Computed values

At the LDA level, Ga7AlP6As2 (Cmm2, no. 35) shows a theoretical widest gap in the density of states around EF of 1.263 eV and a theoretical occupied-unoccupied gap of 1.263 eV.
According to PET-OMat-S (machine-learned potential), ScAlGe (I4/mmm, no. 139) has a C44 of 36.40 GPa, a Poisson's ratio (Voigt–Reuss–Hill average) of 0.269, a polycrystalline longitudinal sound velocity of 5.766 km/s, a transverse elastic wave velocity in the polycrystal of 3.243 km/s and a ΘD (elastic) of 408.1 K.
According to r²SCAN, Hf at the Nb position in Ba3FeNb2O9 (P-3m1, no. 164) (1/6 substitution) has a spin polarization around the Fermi energy of -99.98 %, a net spin magnetisation per cell of 13 μB and a largest on-site spin moment of 3.766 μB.
At the r2SCAN+SOC level, a neutral Ru-on-Y antisite defect (next to 6 Rh and 2 Ru) in Y6RuRh5 (Cmmm, no. 65) (36-atom supercell, referenced to the pure elements) (remark: doubtful: it includes the strain energy of another functional's geometry) shows an E_form of 3.53 eV.